Relaxed structures from a DFT study of an Al vacancy near the interface of pseudomorphic Al0.25Ga0.75N on GaN(0001)

They can include metastable forms and reference structures, such as a clean host or a free molecule. Learned potentials proposed many of the starting structures, and made any amorphous part.

A periodic cell (Al19Ga140N160, charge +3), relaxed in r2SCAN:
319
Lattice="12.7344 0 0 0 11.0283 0 0 0 25.7721" pbc="T T T"
N 6.194 6.932 0.257
N 3.149 1.825 0.66
N 6.353 1.824 0.701
N 9.554 1.839 0.654
N 12.719 1.839 0.705
N 4.728 4.526 0.73
N 7.946 4.548 0.701
N 1.564 4.594 0.716
N 11.129 4.595 0.708
N 3.113 7.364 0.742
N 9.516 7.357 0.668
N 12.697 7.352 0.654
N 1.574 10.104 0.708
N 4.734 10.106 0.697
N 7.96 10.113 0.694
N 11.123 10.104 0.698
Ga 4.726 0.947 1.347
Ga 7.973 0.956 1.346
Ga 7.955 6.392 1.253
Ga 12.72 9.185 1.348
Ga 1.568 0.91 1.352
Ga 11.138 0.918 1.352
Ga 3.118 3.631 1.37
Ga 6.323 3.639 1.39
Ga 9.578 3.648 1.371
Ga 12.721 3.664 1.366
Ga 1.526 6.426 1.368
Ga 4.611 6.354 1.351
Ga 11.147 6.416 1.362
Ga 3.146 9.2 1.383
Ga 9.538 9.217 1.373
Ga 6.343 9.471 1.405
N 7.912 6.443 3.19
N 1.573 0.918 3.296
N 4.755 0.918 3.289
N 7.945 0.918 3.286
N 11.122 0.918 3.292
N 3.157 3.669 3.304
N 6.347 3.67 3.305
N 9.531 3.676 3.295
N 12.711 3.675 3.302
N 1.56 6.431 3.303
N 4.753 6.431 3.261
N 11.114 6.434 3.287
N 3.161 9.191 3.312
N 6.347 9.188 3.272
N 9.533 9.187 3.293
N 12.714 9.185 3.29
Ga 7.937 4.599 3.928
Ga 6.34 7.343 3.921
Ga 9.519 7.349 3.926
Ga 3.159 1.833 3.961
Ga 6.35 1.828 3.956
Ga 9.538 1.835 3.958
Ga 12.717 1.836 3.952
Ga 1.566 4.592 3.959
Ga 4.748 4.585 3.951
Ga 11.127 4.594 3.955
Ga 3.151 7.354 3.95
Ga 12.709 7.357 3.959
Ga 1.564 10.112 3.955
Ga 4.734 10.117 3.962
Ga 7.959 10.116 3.958
Ga 11.133 10.111 3.951
N 3.17 1.837 5.896
N 6.354 1.838 5.89
N 9.534 1.84 5.891
N 12.719 1.838 5.892
N 1.575 4.595 5.896
N 4.759 4.598 5.884
N 7.943 4.606 5.866
N 11.126 4.597 5.889
N 9.525 7.349 5.865
N 3.169 7.351 5.885
N 6.351 7.353 5.857
N 12.714 7.354 5.893
N 1.575 10.11 5.893
N 4.763 10.11 5.89
N 7.942 10.11 5.885
N 11.125 10.109 5.888
Ga 1.575 0.92 6.545
Ga 4.762 0.922 6.546
Ga 7.945 0.922 6.544
Ga 11.129 0.92 6.543
Ga 3.167 3.677 6.543
Ga 6.354 3.681 6.534
Ga 9.534 3.681 6.535
Ga 12.718 3.676 6.545
Ga 1.574 6.433 6.542
Ga 4.76 6.435 6.535
Ga 7.94 6.436 6.534
Ga 11.121 6.435 6.537
Ga 3.166 9.19 6.542
Ga 6.353 9.188 6.536
Ga 9.537 9.187 6.536
Ga 12.718 9.192 6.544
N 1.582 0.922 8.486
N 4.767 0.921 8.485
N 7.949 0.92 8.484
N 11.132 0.922 8.484
N 3.176 3.68 8.484
N 6.359 3.68 8.479
N 9.538 3.681 8.478
N 12.723 3.679 8.488
N 1.582 6.437 8.483
N 4.768 6.437 8.477
N 7.947 6.437 8.475
N 11.129 6.437 8.479
N 3.175 9.193 8.485
N 6.358 9.19 8.477
N 9.54 9.19 8.48
N 12.724 9.193 8.485
Ga 3.175 1.841 9.127
Ga 6.359 1.841 9.128
Ga 9.542 1.843 9.125
Ga 12.725 1.84 9.13
Ga 1.584 4.599 9.128
Ga 4.767 4.6 9.127
Ga 7.95 4.6 9.127
Ga 11.13 4.6 9.128
Ga 3.175 7.353 9.127
Ga 6.358 7.354 9.127
Ga 9.54 7.353 9.128
Ga 12.724 7.355 9.126
Ga 1.582 10.113 9.129
Ga 4.769 10.112 9.128
Ga 7.949 10.111 9.127
Ga 11.133 10.112 9.128
N 3.181 1.843 11.073
N 6.364 1.842 11.077
N 9.547 1.845 11.072
N 12.731 1.84 11.079
N 1.591 4.601 11.078
N 4.771 4.602 11.077
N 7.958 4.603 11.078
N 11.136 4.602 11.079
N 3.182 7.353 11.077
N 6.365 7.356 11.073
N 9.546 7.354 11.079
N 12.73 7.356 11.073
N 1.587 10.115 11.078
N 4.776 10.115 11.077
N 7.954 10.114 11.077
N 11.14 10.114 11.078
Ga 1.591 0.924 11.717
Ga 4.771 0.925 11.716
Ga 7.958 0.925 11.714
Ga 11.138 0.925 11.715
Ga 3.181 3.68 11.716
Ga 6.365 3.682 11.707
Ga 9.547 3.68 11.717
Ga 12.732 3.681 11.705
Ga 1.588 6.439 11.716
Ga 4.775 6.439 11.719
Ga 7.954 6.439 11.72
Ga 11.141 6.439 11.718
Ga 3.181 9.195 11.704
Ga 6.364 9.193 11.718
Ga 9.548 9.194 11.707
Ga 12.732 9.193 11.716
N 1.627 0.943 13.677
N 4.747 0.944 13.676
N 7.992 0.944 13.674
N 11.115 0.944 13.675
N 3.187 3.648 13.677
N 9.552 3.649 13.681
N 0.004 3.683 13.654
N 6.371 3.684 13.657
N 1.565 6.457 13.676
N 4.811 6.458 13.68
N 7.931 6.457 13.684
N 11.177 6.459 13.681
N 0.005 9.161 13.676
N 3.186 9.196 13.652
N 6.37 9.16 13.68
N 9.554 9.195 13.656
Ga 0.005 1.845 14.284
Al 3.187 1.846 14.274
Ga 6.37 1.844 14.283
Al 9.555 1.843 14.27
Ga 1.597 4.603 14.287
Ga 4.777 4.602 14.286
Ga 7.961 4.602 14.29
Ga 11.149 4.601 14.283
Al 0.008 7.36 14.273
Ga 3.187 7.36 14.284
Al 6.371 7.359 14.279
Ga 9.555 7.359 14.289
Ga 1.597 10.116 14.286
Ga 4.776 10.117 14.284
Ga 7.962 10.117 14.281
Ga 11.149 10.117 14.281
N 3.191 1.849 16.174
N 9.561 1.845 16.17
N 0.011 1.882 16.247
N 6.374 1.882 16.247
N 11.186 4.584 16.248
N 0.016 7.36 16.175
N 3.194 7.396 16.248
N 6.378 7.359 16.187
N 1.634 10.098 16.249
N 4.749 10.1 16.246
N 7.999 10.103 16.244
N 11.125 10.1 16.244
N 1.573 4.588 16.252
N 4.813 4.586 16.251
N 7.935 4.587 16.267
N 9.56 7.394 16.264
Ga 1.608 0.929 16.838
Ga 4.775 0.931 16.836
Ga 7.972 0.934 16.833
Ga 11.15 0.931 16.834
Al 0.015 3.683 16.835
Ga 3.192 3.678 16.844
Al 6.366 3.68 16.835
Ga 9.568 3.672 16.827
Ga 1.602 6.445 16.845
Ga 4.783 6.442 16.835
Ga 7.962 6.446 16.841
Ga 11.171 6.442 16.828
Ga 0.013 9.193 16.838
Al 3.192 9.195 16.841
Ga 6.374 9.203 16.829
Al 9.563 9.208 16.825
N 0.018 3.686 18.736
N 6.365 3.681 18.745
N 3.197 9.188 18.744
N 9.57 9.213 18.727
N 1.64 0.945 18.806
N 4.751 0.949 18.802
N 11.127 0.949 18.802
N 8.004 0.953 18.8
N 9.572 3.642 18.804
N 3.201 3.652 18.818
N 1.587 6.463 18.82
N 4.819 6.46 18.809
N 11.209 6.458 18.805
N 0.018 9.16 18.807
N 6.378 9.176 18.795
N 7.943 6.464 18.867
Ga 7.966 4.557 19.341
Ga 9.611 7.393 19.333
Al 3.195 1.848 19.398
Ga 6.373 1.839 19.395
Al 9.567 1.837 19.39
Ga 0.019 1.852 19.391
Ga 1.602 4.602 19.399
Ga 4.787 4.61 19.41
Ga 11.172 4.596 19.387
Al 0.034 7.365 19.398
Ga 3.207 7.365 19.419
Al 6.347 7.394 19.361
Ga 1.616 10.115 19.398
Ga 4.775 10.121 19.397
Ga 7.976 10.124 19.387
Ga 11.164 10.123 19.388
N 9.566 1.849 21.291
N 3.195 1.854 21.295
N 0.037 7.36 21.302
N 6.38 7.392 21.292
N 8.02 10.106 21.343
N 0.017 1.887 21.36
N 6.378 1.882 21.366
N 1.573 4.589 21.371
N 4.827 4.608 21.407
N 7.94 4.573 21.379
N 11.192 4.585 21.364
N 3.246 7.381 21.42
N 9.595 7.407 21.367
N 1.647 10.092 21.369
N 4.748 10.101 21.351
N 11.134 10.098 21.36
Ga 7.981 6.454 21.51
Ga 11.159 0.933 21.938
Ga 9.584 3.668 21.935
Ga 11.195 6.436 21.932
Al 9.566 9.224 21.935
Ga 1.612 0.928 21.951
Ga 4.771 0.923 21.956
Ga 7.979 0.929 21.954
Al 0.02 3.681 21.958
Ga 3.188 3.677 21.953
Al 6.365 3.669 21.951
Ga 1.625 6.44 21.965
Ga 4.86 6.46 22.004
Ga 0.024 9.196 21.954
Al 3.209 9.2 21.97
Ga 6.386 9.237 22.002
N 9.565 9.229 23.841
N 1.622 0.942 23.917
N 4.709 0.961 23.92
N 8.023 0.972 23.922
N 11.131 0.956 23.907
N 3.17 3.646 23.923
N 9.573 3.647 23.911
N 0.002 3.691 23.861
N 6.346 3.651 23.858
N 1.613 6.458 23.935
N 11.214 6.453 23.908
N 0.012 9.153 23.924
N 3.195 9.19 23.873
N 6.375 9.308 23.875
N 4.949 6.47 24.119
Al 3.163 1.833 24.533
Ga 6.349 1.758 24.516
Al 9.584 1.809 24.53
Ga 0.016 1.856 24.526
Ga 1.585 4.6 24.541
Ga 11.168 4.594 24.543
Al 0.067 7.365 24.534
Ga 1.607 10.12 24.529
Ga 4.801 10.1 24.495
Ga 7.928 10.109 24.497
Ga 11.188 10.159 24.523
Ga 7.94 4.24 24.622
Ga 4.754 4.476 24.585
Ga 3.181 7.409 24.593
Ga 9.867 7.561 24.605
N 6.174 6.748 24.761

A periodic cell (Al19Ga140N160, charge +1), relaxed in r2SCAN:
319
Lattice="12.7344 0 0 0 11.0283 0 0 0 25.7721" pbc="T T T"
N 6.5 7.434 0.412
N 4.791 4.632 0.632
N 3.23 7.349 0.629
N 0.023 1.848 0.706
N 3.207 1.843 0.655
N 6.38 1.864 0.706
N 9.569 1.869 0.664
N 1.601 4.596 0.689
N 7.965 4.627 0.714
N 11.159 4.611 0.712
N 0.034 7.364 0.659
N 9.614 7.395 0.732
N 1.629 10.108 0.7
N 4.808 10.108 0.71
N 11.181 10.134 0.714
N 8.022 10.155 0.731
Ga 4.835 6.467 1.222
Ga 1.617 0.926 1.332
Ga 4.788 0.934 1.333
Ga 11.158 0.946 1.342
Ga 7.988 0.967 1.348
Ga 0.015 3.683 1.346
Ga 3.199 3.686 1.306
Ga 6.367 3.703 1.327
Ga 9.568 3.694 1.34
Ga 1.623 6.437 1.307
Ga 11.194 6.447 1.349
Ga 8.025 6.469 1.295
Ga 0.032 9.195 1.339
Ga 3.211 9.181 1.324
Ga 6.429 9.236 1.294
Ga 9.603 9.227 1.377
N 4.83 6.465 3.195
N 7.976 6.462 3.245
N 6.398 9.193 3.244
N 1.615 0.93 3.283
N 4.794 0.929 3.279
N 7.977 0.942 3.293
N 11.158 0.938 3.292
N 0.019 3.688 3.292
N 3.21 3.691 3.26
N 6.38 3.695 3.272
N 9.566 3.693 3.287
N 1.623 6.447 3.262
N 11.172 6.447 3.295
N 0.024 9.201 3.288
N 3.208 9.195 3.27
N 9.58 9.211 3.312
Ga 0.022 1.85 3.931
Ga 3.204 1.854 3.922
Ga 6.381 1.857 3.925
Ga 9.569 1.857 3.94
Ga 1.616 4.608 3.916
Ga 4.795 4.624 3.896
Ga 7.972 4.617 3.911
Ga 11.162 4.607 3.934
Ga 0.033 7.364 3.93
Ga 3.221 7.358 3.897
Ga 6.394 7.37 3.917
Ga 9.576 7.368 3.925
Ga 1.618 10.119 3.924
Ga 4.8 10.115 3.908
Ga 7.981 10.128 3.925
Ga 11.174 10.129 3.941
N 0.016 1.847 5.882
N 9.564 1.85 5.887
N 3.199 1.85 5.873
N 6.379 1.853 5.875
N 1.608 4.605 5.869
N 4.789 4.615 5.853
N 7.971 4.611 5.865
N 11.157 4.604 5.883
N 0.02 7.361 5.88
N 3.207 7.357 5.853
N 6.383 7.363 5.864
N 9.565 7.361 5.876
N 1.612 10.117 5.875
N 4.795 10.117 5.862
N 7.97 10.12 5.875
N 11.161 10.121 5.888
Ga 1.608 0.928 6.519
Ga 4.789 0.927 6.513
Ga 7.969 0.931 6.521
Ga 11.157 0.931 6.528
Ga 0.016 3.686 6.521
Ga 3.2 3.689 6.511
Ga 6.377 3.692 6.511
Ga 9.561 3.69 6.521
Ga 1.613 6.441 6.513
Ga 4.792 6.444 6.515
Ga 7.973 6.444 6.519
Ga 11.159 6.443 6.52
Ga 0.019 9.2 6.523
Ga 3.203 9.195 6.51
Ga 6.381 9.2 6.518
Ga 9.564 9.201 6.52
N 1.6 0.924 8.472
N 4.782 0.923 8.467
N 7.964 0.925 8.473
N 11.149 0.926 8.479
N 0.008 3.683 8.476
N 3.193 3.683 8.466
N 6.372 3.684 8.468
N 9.555 3.684 8.474
N 1.602 6.439 8.467
N 4.784 6.439 8.467
N 7.965 6.44 8.471
N 11.149 6.44 8.473
N 0.008 9.196 8.475
N 3.193 9.194 8.467
N 6.374 9.195 8.47
N 9.557 9.196 8.475
Ga 0.007 1.842 9.116
Ga 3.191 1.844 9.109
Ga 6.372 1.843 9.112
Ga 9.555 1.845 9.114
Ga 1.601 4.601 9.112
Ga 4.781 4.602 9.113
Ga 7.964 4.602 9.115
Ga 11.147 4.601 9.115
Ga 0.008 7.357 9.112
Ga 3.191 7.356 9.113
Ga 6.373 7.358 9.113
Ga 9.557 7.357 9.115
Ga 1.6 10.114 9.113
Ga 4.783 10.114 9.113
Ga 7.963 10.116 9.116
Ga 11.15 10.115 9.116
N -0.001 1.836 11.073
N 3.184 1.839 11.064
N 6.366 1.837 11.069
N 9.548 1.84 11.068
N 1.594 4.597 11.069
N 4.772 4.598 11.07
N 7.959 4.598 11.071
N 11.138 4.598 11.072
N -0.001 7.353 11.066
N 3.183 7.351 11.069
N 6.366 7.353 11.066
N 9.548 7.351 11.072
N 1.59 10.111 11.07
N 4.777 10.112 11.069
N 7.955 10.112 11.072
N 11.143 10.111 11.073
Ga 1.593 0.92 11.71
Ga 4.773 0.92 11.712
Ga 7.957 0.921 11.714
Ga 11.138 0.92 11.713
Ga 3.182 3.675 11.711
Ga 6.365 3.676 11.702
Ga 9.547 3.675 11.714
Ga 12.732 3.677 11.7
Ga 1.589 6.435 11.711
Ga 4.775 6.434 11.713
Ga 7.955 6.435 11.714
Ga 11.141 6.435 11.712
Ga 3.183 9.191 11.701
Ga 6.365 9.189 11.713
Ga 9.548 9.191 11.703
Ga 12.733 9.189 11.712
N 1.614 0.933 13.674
N 4.737 0.932 13.676
N 7.98 0.932 13.678
N 11.1 0.933 13.676
N 3.175 3.636 13.674
N 9.539 3.637 13.677
N 6.358 3.672 13.653
N 12.723 3.673 13.65
N 1.551 6.448 13.674
N 4.797 6.447 13.676
N 7.917 6.448 13.677
N 11.161 6.448 13.676
N 3.176 9.187 13.651
N 6.358 9.15 13.676
N 9.539 9.187 13.654
N 12.724 9.151 13.675
Al 3.175 1.832 14.277
Ga 6.358 1.834 14.295
Al 9.539 1.835 14.281
Ga 12.724 1.834 14.287
Ga 1.581 4.59 14.288
Ga 4.766 4.59 14.291
Ga 7.947 4.593 14.295
Ga 11.13 4.592 14.291
Ga 3.173 7.349 14.29
Al 6.357 7.348 14.28
Ga 9.538 7.349 14.295
Al 12.722 7.348 14.277
Ga 1.583 10.104 14.289
Ga 4.767 10.104 14.293
Ga 7.948 10.105 14.296
Ga 11.131 10.105 14.292
N 3.171 1.826 16.176
N 9.531 1.833 16.181
N 12.718 1.865 16.248
N 1.543 4.567 16.248
N 6.349 7.344 16.18
N 12.713 7.343 16.176
N 6.353 1.866 16.26
N 4.79 4.567 16.253
N 7.909 4.574 16.259
N 11.152 4.571 16.253
N 3.166 7.38 16.251
N 9.527 7.381 16.259
N 1.609 10.081 16.251
N 4.732 10.08 16.257
N 7.971 10.082 16.261
N 11.091 10.083 16.255
Ga 1.581 0.913 16.847
Ga 3.166 3.657 16.847
Al 12.713 3.667 16.843
Ga 1.565 6.428 16.847
Ga 4.762 6.427 16.849
Ga 12.717 9.176 16.849
Ga 4.756 0.909 16.856
Ga 7.948 0.912 16.862
Ga 11.118 0.916 16.852
Al 6.351 3.669 16.857
Ga 9.528 3.664 16.858
Ga 7.93 6.432 16.865
Ga 11.124 6.43 16.855
Al 3.17 9.181 16.852
Ga 6.351 9.169 16.865
Al 9.531 9.182 16.859
N 12.703 3.664 18.738
N 1.604 0.923 18.809
N 4.728 0.915 18.823
N 7.969 0.919 18.83
N 11.084 0.932 18.814
N 3.159 3.618 18.81
N 9.516 3.634 18.826
N 6.346 3.669 18.759
N 1.527 6.439 18.809
N 4.776 6.434 18.811
N 7.886 6.45 18.837
N 11.137 6.446 18.82
N 6.347 9.123 18.837
N 12.713 9.143 18.81
N 3.171 9.176 18.753
N 9.524 9.179 18.762
Al 3.165 1.815 19.408
Ga 6.347 1.834 19.42
Al 9.526 1.831 19.42
Ga 12.714 1.832 19.407
Ga 1.558 4.575 19.4
Ga 4.748 4.579 19.41
Ga 7.926 4.596 19.435
Ga 11.121 4.583 19.414
Ga 3.155 7.337 19.407
Al 6.315 7.325 19.441
Ga 9.513 7.349 19.434
Al 12.701 7.343 19.406
Ga 1.579 10.092 19.409
Ga 4.761 10.084 19.431
Ga 7.936 10.088 19.436
Ga 11.117 10.1 19.411
N 3.172 1.798 21.3
N 9.521 1.839 21.316
N 12.687 7.343 21.297
N 6.348 1.872 21.386
N 12.718 1.861 21.369
N 4.762 4.548 21.374
N 1.524 4.552 21.358
N 7.888 4.608 21.418
N 11.141 4.57 21.377
N 6.261 7.296 21.364
N 3.135 7.361 21.372
N 9.488 7.383 21.415
N 4.755 10.049 21.414
N 1.617 10.067 21.372
N 7.952 10.061 21.418
N 11.092 10.088 21.372
Ga 1.58 0.898 21.969
Ga 4.761 0.893 21.978
Ga 7.941 0.913 21.982
Ga 11.117 0.923 21.973
Ga 3.137 3.627 21.955
Al 6.332 3.676 21.973
Ga 9.514 3.678 21.983
Al 12.7 3.661 21.967
Ga 1.528 6.41 21.954
Ga 11.106 6.429 21.978
Ga 7.866 6.473 22.028
Ga 6.356 9.1 22.027
Al 3.172 9.16 21.968
Al 9.543 9.194 21.99
Ga 12.718 9.173 21.967
Ga 4.671 6.372 22.072
N 1.629 0.903 23.927
N 4.766 0.861 23.939
N 7.974 0.942 23.94
N 11.093 0.968 23.93
N 3.141 3.582 23.908
N 6.31 3.728 23.865
N 9.478 3.701 23.943
N 12.695 3.666 23.86
N 1.507 6.42 23.907
N 11.136 6.465 23.936
N 0.011 9.146 23.924
N 3.224 9.109 23.859
N 9.598 9.231 23.877
N 7.783 6.689 24.079
N 6.504 8.928 24.076
Ga 4.681 4.66 24.443
Ga 3.205 7.233 24.44
Ga 0.003 1.837 24.53
Al 3.19 1.792 24.535
Ga 6.348 1.854 24.536
Al 9.533 1.873 24.543
Ga 1.554 4.563 24.513
Ga 11.12 4.604 24.538
Al 12.721 7.352 24.537
Ga 1.619 10.068 24.527
Ga 11.178 10.142 24.539
Ga 7.867 4.657 24.563
Ga 9.571 7.436 24.575
N 6.541 7.461 24.61
Ga 4.794 10.008 24.558
Ga 8.037 10.116 24.574

A periodic cell (Al19Ga140N160, charge +1, net moment 2 μB), relaxed in r2SCAN:
319
Lattice="12.7344 0 0 0 11.0283 0 0 0 25.7721" pbc="T T T"
N -0.001 1.841 0.711
N 3.178 1.837 0.667
N 6.366 1.839 0.713
N 9.554 1.837 0.667
N 1.589 4.596 0.71
N 4.775 4.583 0.718
N 7.957 4.583 0.718
N 11.144 4.596 0.71
N -0.001 7.356 0.666
N 3.173 7.36 0.718
N 9.559 7.36 0.718
N 1.592 10.108 0.713
N 4.763 10.114 0.72
N 7.969 10.115 0.719
N 11.14 10.108 0.713
N 6.366 7.355 0.955
Ga 1.591 0.921 1.345
Ga 11.141 0.921 1.345
Ga 3.17 3.663 1.348
Ga 9.562 3.663 1.348
Ga 1.574 6.433 1.349
Ga 11.158 6.433 1.349
Ga 12.733 9.186 1.347
Ga 4.763 0.934 1.35
Ga 7.968 0.934 1.35
Ga 6.366 3.671 1.37
Ga 12.733 3.675 1.354
Ga 4.729 6.408 1.354
Ga 8.003 6.408 1.354
Ga 3.175 9.194 1.371
Ga 6.366 9.244 1.359
Ga 9.557 9.194 1.37
N 1.591 0.92 3.296
N 4.771 0.923 3.298
N 7.961 0.923 3.298
N 11.14 0.92 3.296
N 3.18 3.674 3.297
N 6.366 3.675 3.31
N 9.551 3.673 3.297
N 12.733 3.677 3.301
N 1.587 6.435 3.297
N 4.767 6.429 3.307
N 7.965 6.429 3.307
N 11.145 6.435 3.297
N 3.181 9.191 3.311
N 6.366 9.201 3.31
N 9.551 9.191 3.311
N 12.733 9.188 3.297
Ga -0.001 1.839 3.94
Ga 3.179 1.838 3.946
Ga 6.366 1.835 3.946
Ga 9.553 1.838 3.946
Ga 1.589 4.596 3.942
Ga 4.771 4.588 3.948
Ga 7.961 4.588 3.948
Ga 11.143 4.596 3.942
Ga -0.001 7.354 3.946
Ga 3.175 7.354 3.948
Ga 6.366 7.353 3.939
Ga 9.557 7.354 3.948
Ga 1.586 10.112 3.944
Ga 4.768 10.116 3.95
Ga 7.964 10.116 3.95
Ga 11.146 10.112 3.944
N -0.001 1.839 5.89
N 3.182 1.839 5.894
N 6.366 1.837 5.893
N 9.55 1.839 5.894
N 1.591 4.596 5.891
N 4.774 4.595 5.894
N 7.959 4.595 5.894
N 11.141 4.596 5.891
N -0.001 7.353 5.894
N 3.182 7.353 5.894
N 6.366 7.353 5.888
N 9.551 7.353 5.894
N 1.59 10.11 5.893
N 4.774 10.111 5.896
N 7.959 10.111 5.896
N 11.142 10.11 5.892
Ga 1.589 0.92 6.533
Ga 4.774 0.921 6.536
Ga 7.958 0.921 6.536
Ga 11.143 0.92 6.533
Ga -0.001 3.676 6.532
Ga 3.18 3.676 6.534
Ga 6.366 3.676 6.535
Ga 9.551 3.676 6.534
Ga 1.59 6.432 6.534
Ga 4.774 6.434 6.533
Ga 7.958 6.434 6.533
Ga 11.142 6.432 6.534
Ga -0.001 9.191 6.534
Ga 3.181 9.191 6.535
Ga 6.366 9.191 6.533
Ga 9.551 9.191 6.535
N 1.59 0.919 8.483
N 4.774 0.919 8.485
N 7.957 0.919 8.484
N 11.142 0.919 8.483
N 3.182 3.677 8.483
N 6.366 3.676 8.486
N 9.55 3.677 8.483
N 12.733 3.676 8.485
N 1.591 6.433 8.483
N 4.774 6.433 8.482
N 7.957 6.433 8.482
N 11.141 6.433 8.483
N 3.182 9.19 8.486
N 6.366 9.19 8.483
N 9.55 9.19 8.486
N 12.733 9.191 8.484
Ga -0.001 1.837 9.122
Ga 3.182 1.838 9.121
Ga 6.366 1.837 9.124
Ga 9.55 1.838 9.121
Ga 1.591 4.596 9.123
Ga 4.773 4.596 9.123
Ga 7.959 4.596 9.123
Ga 11.141 4.596 9.123
Ga -0.001 7.352 9.121
Ga 3.183 7.351 9.123
Ga 6.366 7.352 9.121
Ga 9.55 7.351 9.123
Ga 1.589 10.11 9.123
Ga 4.776 10.11 9.123
Ga 7.957 10.11 9.123
Ga 11.143 10.11 9.123
N -0.001 1.835 11.075
N 3.183 1.838 11.07
N 6.366 1.836 11.076
N 9.55 1.838 11.07
N 1.593 4.596 11.075
N 4.772 4.597 11.076
N 7.96 4.597 11.076
N 11.139 4.596 11.075
N 3.183 7.349 11.076
N 9.55 7.349 11.076
N -0.001 7.352 11.07
N 6.366 7.352 11.071
N 1.589 10.111 11.076
N 4.777 10.11 11.076
N 7.955 10.11 11.076
N 11.144 10.111 11.075
Ga 1.592 0.92 11.713
Ga 4.772 0.92 11.713
Ga 7.96 0.92 11.713
Ga 11.14 0.92 11.713
Ga 3.182 3.674 11.713
Ga 6.366 3.676 11.703
Ga 9.55 3.674 11.713
Ga 12.733 3.676 11.702
Ga 1.589 6.434 11.713
Ga 4.776 6.434 11.714
Ga 7.956 6.434 11.714
Ga 11.143 6.434 11.713
Ga -0.001 9.188 11.713
Ga 3.182 9.19 11.703
Ga 6.366 9.188 11.714
Ga 9.55 9.19 11.702
N 6.366 3.676 13.649
N 12.733 3.676 13.648
N 3.182 9.19 13.649
N 9.549 9.19 13.649
N 1.621 0.937 13.672
N 4.743 0.936 13.672
N 7.989 0.937 13.672
N 11.111 0.937 13.672
N 3.182 3.64 13.672
N 9.549 3.64 13.672
N 1.56 6.451 13.672
N 4.805 6.451 13.673
N 7.927 6.451 13.673
N 11.172 6.451 13.672
N 6.366 9.154 13.673
N 12.733 9.154 13.671
Ga -0.001 1.838 14.285
Al 3.182 1.838 14.272
Ga 6.366 1.838 14.283
Al 9.55 1.838 14.272
Ga 1.59 4.594 14.284
Ga 4.774 4.595 14.285
Ga 7.958 4.595 14.285
Ga 11.142 4.595 14.284
Al -0.001 7.352 14.272
Ga 3.182 7.352 14.285
Al 6.366 7.352 14.274
Ga 9.55 7.352 14.285
Ga 1.59 10.11 14.284
Ga 4.774 10.109 14.285
Ga 7.958 10.109 14.285
Ga 11.142 10.109 14.284
N 3.182 1.837 16.167
N 9.55 1.837 16.167
N -0.001 1.874 16.243
N 6.366 1.873 16.241
N 1.559 4.576 16.242
N 4.804 4.577 16.244
N 7.928 4.577 16.244
N 11.173 4.577 16.242
N -0.001 7.353 16.167
N 3.182 7.387 16.244
N 6.366 7.352 16.171
N 9.55 7.387 16.244
N 1.62 10.092 16.241
N 4.744 10.091 16.244
N 7.988 10.091 16.244
N 11.111 10.092 16.241
Ga 1.596 0.922 16.842
Ga 4.768 0.923 16.839
Ga 7.964 0.924 16.84
Ga 11.136 0.922 16.842
Ga 3.18 3.668 16.84
Al 6.366 3.674 16.834
Ga 9.552 3.668 16.84
Al 12.733 3.675 16.839
Ga 1.583 6.435 16.839
Ga 4.779 6.436 16.84
Ga 7.953 6.436 16.84
Ga 11.149 6.435 16.839
Al 3.18 9.191 16.834
Ga 6.366 9.184 16.841
Al 9.551 9.191 16.834
Ga 12.733 9.183 16.841
N 6.366 3.671 18.728
N 12.733 3.676 18.733
N 3.179 9.192 18.727
N 9.553 9.192 18.727
N 1.622 0.938 18.802
N 4.74 0.939 18.8
N 7.991 0.94 18.8
N 11.11 0.937 18.802
N 3.179 3.636 18.8
N 9.552 3.636 18.8
N 1.555 6.45 18.799
N 4.806 6.451 18.806
N 7.925 6.451 18.806
N 11.177 6.451 18.799
N 6.366 9.152 18.807
N 12.733 9.152 18.802
Ga -0.001 1.845 19.402
Al 3.18 1.837 19.399
Ga 6.366 1.841 19.4
Al 9.552 1.837 19.399
Ga 1.584 4.591 19.401
Ga 4.778 4.583 19.389
Ga 7.953 4.583 19.389
Ga 11.148 4.591 19.401
Al -0.001 7.353 19.399
Ga 3.175 7.361 19.389
Al 6.366 7.35 19.389
Ga 9.557 7.361 19.389
Ga 1.593 10.107 19.401
Ga 4.762 10.109 19.39
Ga 7.97 10.109 19.39
Ga 11.138 10.107 19.401
N 3.181 1.836 21.293
N 9.552 1.836 21.293
N -0.001 7.354 21.291
N 6.366 7.35 21.306
N -0.001 1.878 21.364
N 6.366 1.871 21.366
N 1.558 4.577 21.364
N 4.809 4.566 21.351
N 7.923 4.566 21.351
N 11.174 4.577 21.364
N 3.176 7.396 21.35
N 9.556 7.396 21.35
N 1.622 10.091 21.364
N 4.734 10.091 21.353
N 7.998 10.091 21.353
N 11.11 10.091 21.364
Ga 4.772 6.431 21.911
Ga 7.96 6.431 21.912
Ga 6.366 9.187 21.914
Ga 1.594 0.923 21.963
Ga 4.764 0.922 21.96
Ga 7.968 0.923 21.96
Ga 11.138 0.923 21.963
Ga 3.179 3.666 21.959
Al 6.366 3.671 21.959
Ga 9.552 3.666 21.959
Al 12.733 3.677 21.966
Ga 1.581 6.437 21.959
Ga 11.15 6.438 21.959
Al 3.178 9.191 21.96
Al 9.554 9.191 21.96
Ga 12.733 9.183 21.962
N 4.553 6.306 23.832
N 8.178 6.306 23.833
N 6.366 9.432 23.839
N 1.62 0.938 23.924
N 11.112 0.938 23.924
N 4.73 0.951 23.924
N 8.002 0.952 23.924
N 3.169 3.623 23.922
N 9.563 3.624 23.922
N -0.001 3.676 23.862
N 6.366 3.666 23.862
N 1.539 6.452 23.921
N 11.192 6.452 23.921
N 3.173 9.194 23.862
N 9.558 9.195 23.862
N 12.733 9.15 23.925
Ga -0.001 1.846 24.531
Al 3.167 1.834 24.542
Ga 6.366 1.828 24.533
Al 9.566 1.835 24.542
Ga 1.581 4.593 24.53
Ga 11.151 4.593 24.53
Al 12.733 7.359 24.542
Ga 1.58 10.115 24.533
Ga 11.151 10.115 24.533
Ga 4.777 4.53 24.554
Ga 7.954 4.531 24.554
Ga 3.129 7.387 24.554
Ga 9.602 7.388 24.554
Ga 4.715 10.132 24.556
Ga 8.016 10.133 24.556
